First-principles data

hexagonal MnFeAs (10$\bar{1}$0) (P$\bar{6}$2m, no. 189) (16.1 Å film) was studied in DFT (PBEsol), where its calculated band gap equals 0.00 eV.

A sheet of monoclinic titanium dibromide (C2/m, no. 12) (1 layer) was studied in r2SCAN+rVV10+SOC, where its calculated band gap equals 0.36 eV.

Within rev-vdW-DF2, a sheet of rhombohedral CaBi$_{2}$O$_{4}$ (R$\bar{3}$m, no. 166) (1 layer) is found to have an electron affinity of 1.74 eV.

A (010) film of Pd$_{3}$Te$_{2}$ (about 11 Å thick, with Se for the outermost Te) was studied in HSE03, where its work function equals 5.00 eV.